DFT results

According to HSE06 hybrid DFT, Tl3YAs2O6 (space group P-3m1) has a calculated E<sub>g</sub> (direct) of 3.53 eV, a calculated band gap in the presence of spin-orbit coupling of 3.22 eV and a calculated smallest same-k valence-to-conduction gap with SOC of 3.33 eV. At the r2SCAN meta-GGA level, Cu<sub>3</sub>(SeO<sub>3</sub>)<sub>2</sub>Cl<sub>2</sub> (space group P-1, No. 2) shows a minimum Se–O interatomic distance of 1.70 angstrom, a minimum Cu–O interatomic distance of 1.91 angstrom and a minimum Cu–Cl interatomic distance of 2.21 angstrom. According to r2SCAN meta-GGA, Zr<sub>8</sub>Sn (space group I4/mmm, No. 139) has a real dielectric function ε<sub>1</sub>(633 nm) of -3.7 and an ε<sub>2</sub> at 633 nm of 20. At the r²SCAN+rVV10 level, CsNaPuCl<sub>6</sub> (space group P-31c, No. 163) shows a N<sub>V</sub> (300 K) of 3.9e+20 per cm³, a spacing between the uppermost valence band and the next one of like spin of 0.00 eV and a depth of the opposite-spin valence-band top below the VBM of 0.80 eV. At the r2SCAN meta-GGA level, Mg<sub>2</sub>In<sub>6</sub>Bi (space group C2/m, No. 12) shows a C<sub>44</sub> of 2.6 GPa, a C<sub>55</sub> of 10.7 GPa, a C<sub>66</sub> of 8.0 GPa, a C<sub>15</sub> of -0.1 GPa, a C<sub>25</sub> of -0.3 GPa and a C<sub>35</sub> of 3.2 GPa. At the r²SCAN+rVV10 level, YAgNpS<sub>4</sub> (space group Imma, No. 74) shows a number of 4d electrons per silver atom in filled states of 9.8, a mean energy of the filled silver 4d states measured from the valence band edge of -2.71 eV, a number of 4d electrons per yttrium atom in filled states of 1.7, a number of 6d electrons per neptunium atom in filled states of 2.3, a number of 5f electrons per neptunium atom in filled states of 3.9 and a mean energy of the filled neptunium 5f states measured from the valence band edge of -0.78 eV. According to r2SCAN meta-GGA, Fr<sub>3</sub>CrH<sub>6</sub> (space group Fm-3m, No. 225) has an electron effective mass m* of 0.51 m_e. According to r2SCAN meta-GGA, LiYZn<sub>2</sub>Ge<sub>2</sub> (space group P-3m1, No. 164) has a minimum Zn–Ge interatomic distance of 2.48 angstrom, a minimum Li–Zn interatomic distance of 2.70 angstrom and a minimum Y–Ge interatomic distance of 3.00 angstrom. According to r2SCAN meta-GGA, Ca<sub>2</sub>Rh<sub>4</sub>SnSb<sub>3</sub> (space group P-4m2, No. 115) has a Fermi-level DOS including spin-orbit effects of 0.49 per eV per atom. At the GW (G0W0 from r²SCAN) level, RbCr<sub>3</sub>O<sub>8</sub> (space group C2/m, No. 12) shows a calculated E<sub>g</sub> (direct) of 2.91 eV, a quasiparticle weight at the valence band maximum of 0.67 and a renormalisation factor Z at the conduction-band minimum of 0.69. At the r2SCAN meta-GGA level, ordered Rb<sub>0.4</sub>Na<sub>0.6</sub>I (space group C2/m, No. 12) shows a r2SCAN band gap without spin-orbit coupling of 4.22 eV. At the r2SCAN meta-GGA level, Nb<sub>2</sub>PdTe<sub>4</sub> (space group C2/m, No. 12) shows a minimum Nb–Te interatomic distance of 2.75 angstrom and a minimum Pd–Te interatomic distance of 2.75 angstrom. According to r2SCAN meta-GGA, Ho<sub>2</sub>Nb<sub>3</sub>Ge<sub>4</sub> (space group Pnma, No. 62) has a first-neighbor distance r(Ge–Ge) of 2.60 angstrom, a minimum Nb–Ge interatomic distance of 2.63 angstrom and a minimum Ho–Ge interatomic distance of 2.84 angstrom. According to r2SCAN meta-GGA, ZnAl<sub>2</sub>Se<sub>4</sub> (space group P-42m, No. 111) has a minimum Al–Se interatomic distance of 2.41 angstrom and a minimum Zn–Se interatomic distance of 2.46 angstrom. At the r2SCAN meta-GGA level, TaVCrRu (space group F-43m, No. 216) shows a Ta 5d projected DOS at the Fermi level (states/eV per Ta atom) of 0.20, a V 3d projected DOS at the Fermi level (states/eV per V atom) of 0.27, a Cr 3d projected DOS at the Fermi level (states/eV per Cr atom) of 0.40 and a Ru 4d projected DOS at the Fermi level (states/eV per Ru atom) of 0.14. At the r²SCAN+rVV10 level, Rb2AcScS4 (space group P2/m) shows an energy separation ΔE to the next valence band of 0.06 eV.